At the rVV10 level, WRe2S2Se4 in Cm shows a lowest optical phonon at the zone centre (negative if imaginary) of 74.04 cm⁻¹.

At the DFT (r2SCAN) level, Nb2PdSi2 in Immm (+0.75% uniaxial strain along [100]) shows a lowest optical phonon at the zone centre (negative if imaginary) of 110.2 cm⁻¹.

According to DFT-PBEsol, Ca6S5Se in C2/m (at 8 GPa) has a lowest optical phonon at the zone centre (negative if imaginary) of 133.8 cm⁻¹, a mean electronic relative permittivity of 5.688 and a long-wavelength refractive index (mean over directions) of 2.385.

According to DFT-PBEsol, LuMoO4Br in P-1 has a lowest optical phonon at the zone centre (negative if imaginary) of 46.25 cm⁻¹.